Computed values

Task: estimate the r2SCAN meta-GGA result for Y2ScCu4Ge4 [Immm].
Answer: formation energy -0.65 eV per atom

Task: estimate the r2SCAN meta-GGA result for Ba8Si [I4/mmm, no. 139].
Answer: formation energy -0.04 eV per atom

Task: estimate the r2SCAN+rVV10 result for Fr5CuO2Se [P4/mmm, no. 123].
Answer: formation energy -1.14 eV per atom

Q: What does r2SCAN meta-GGA give for Sc3FeGa3Ge2 [P-62m, no. 189]?
A: The formation energy is -0.63 eV per atom.

Q: What does r2SCAN meta-GGA give for V7Ni [I4/mmm, no. 139]?
A: The formation energy is -0.06 eV per atom.

Task: estimate the r2SCAN+U+rVV10 result for In2CrSnBr6 [P-1, no. 2].
Answer: formation energy -0.79 eV per atom

Task: estimate the r2SCAN+rVV10 result for Rb2K3NpS6 [C2/m, no. 12].
Answer: formation energy -1.30 eV per atom

Q: What does r2SCAN meta-GGA give for Ni2RhTe2 [P2_1/m, no. 11]?
A: The formation energy is -0.18 eV per atom.

Task: estimate the r2SCAN+rVV10 result for C12H11N3O [P21].
Answer: formation energy 0.00 eV per atom

Task: estimate the r2SCAN+U result for CoPdIrO6 [P-31c].
Answer: formation energy -0.80 eV per atom

Task: estimate the r2SCAN meta-GGA result for Sc3Ru4Si [P4/mmm, no. 123].
Answer: formation energy -0.60 eV per atom

Q: What does r2SCAN meta-GGA give for MgGa2As2 [R-3m, no. 166]?
A: The formation energy is -0.42 eV per atom.

Task: estimate the r2SCAN meta-GGA result for Ca3La2Sb3O14 [C2/m, no. 12].
Answer: formation energy -2.60 eV per atom

Task: estimate the r2SCAN meta-GGA result for ZrIrPdZn [I-4m2, no. 119].
Answer: formation energy -0.73 eV per atom

Q: What does r2SCAN+rVV10 give for Ba8Bi3AsBr4 [R-3m, no. 166]?
A: The formation energy is -1.74 eV per atom.

Q: What does r2SCAN meta-GGA give for Y2Zn3Ga [Pmm2, no. 25]?
A: The formation energy is -0.54 eV per atom.

Q: What does r2SCAN+rVV10 give for C4H9CdCl3N2O [P21/c]?
A: The formation energy is -0.57 eV per atom.

Task: estimate the r2SCAN meta-GGA result for Np6PuN12 [R-3, no. 148].
Answer: formation energy -1.39 eV per atom

Task: estimate the r2SCAN meta-GGA result for Mg6AuZn2 [P-3m1, no. 164].
Answer: formation energy -0.15 eV per atom

Task: estimate the r2SCAN+rVV10 result for CsLuZnTe2Se [Cmcm, no. 63].
Answer: formation energy -1.37 eV per atom

Task: estimate the r2SCAN meta-GGA result for LaAgZn [Imm2, no. 44].
Answer: formation energy -0.35 eV per atom

Q: What does r2SCAN meta-GGA give for Y3As2Se [P-3m1, no. 164]?
A: The formation energy is -1.94 eV per atom.

Task: estimate the r2SCAN meta-GGA result for ordered Ba2Sr0.75Ca0.25WO6 [P-1, no. 2].
Answer: formation energy -3.01 eV per atom

Task: estimate the r2SCAN meta-GGA result for AgRhSe2 [P6_3/mmc, no. 194].
Answer: formation energy -0.36 eV per atom